First-principles data

[RPBE//rev-vdW-DF2] the reaction Rh(cod)(Cp)* + O* → Rh(cyclo[CH2CH2CHCHCH2CHCHCH])(Cp)* + OH* on Rh(100), cod: 1,5-cyclooctadiene (remark: this method puts whole depositions too far uphill; an adsorbate's ring lies on the surface, and has nearly left its metal): reaction energy for separately adsorbed reactants and products = -0.40 eV
[rev-vdW-DF2] reaction TaH3(cyclo[CCHCHCHCH])(Cp)* → TaH3(Cp)* + cyclo[CCHCHCHCH]* on N-terminated ε-TaN(10-11) (remark: this method puts whole depositions too far uphill; an adsorbate's ring lies on the surface, and has nearly left its metal): reaction energy for separately adsorbed reactants and products = -0.27 eV
[optB88-vdW//rev-vdW-DF2] Al(CH3)ClF* → Al(CH3)F* + Cl* on the Al-terminated D0₂₃ ZrAl3(110) surface (remark: this method puts whole depositions too far uphill): reaction energy for separately adsorbed reactants and products = 0.07 eV
[RPBE//rev-vdW-DF2] CH2CCHCCH2* → CH2CCHCCH* + H* on the Ni/Si-terminated NiSi(010) surface (lattice parameters b < a < c) (remark: not checked against measurements): reaction energy for separately adsorbed reactants and products = 0.19 eV
[r2SCAN+rVV10//rev-vdW-DF2] reaction Ir(MeCp)(chd)* → Ir(MeCp)* + chd* on Ir(100), chd: 1,3-cyclohexadiene (remark: this method puts whole depositions too far uphill; an adsorbate's ring lies on the surface, and has nearly left its metal): reaction energy for separately adsorbed reactants and products = -1.29 eV
[r2SCAN on r2SCAN+rVV10 geometries] densified amorphous SiO2, reaction Si-O + HCl → Si-Cl + H-O of one molecule with one Si-O bond, at one 1.62 Å bond picked as typical, with the attacked Si bonded to 4 O, and the leaving O to 2 Si at an angle of 139° to the bond (remark: the same calculation in r2SCAN+rVV10 missed its lab check on reaction energies; the glass is a bond-switching model; the attacked bond doesn't fully break): reaction energy relative to the gas-phase molecule and the pristine glass (negative = exothermic) = 2.20 eV
[rev-vdW-DF2] fragmentation of surface-bound SiClOCH3 into CH3O and SiCl adsorbates on ZrSi2(021) (Si as the terminating layer, unit cell edges c < a < b) (remark: not checked against measurements): reaction energy for separately adsorbed reactants and products = -0.76 eV
[RPBE//rev-vdW-DF2] the reaction Ti(cyclo[CCHCHCHCH])Cl3* → TiCl3* + cyclo[CCHCHCHCH]* on Si-terminated C49-TiSi2(021) (axes a < c < b) (remark: this method puts whole depositions too far uphill; the surface itself rearranges): reaction energy for separately adsorbed reactants and products = 0.94 eV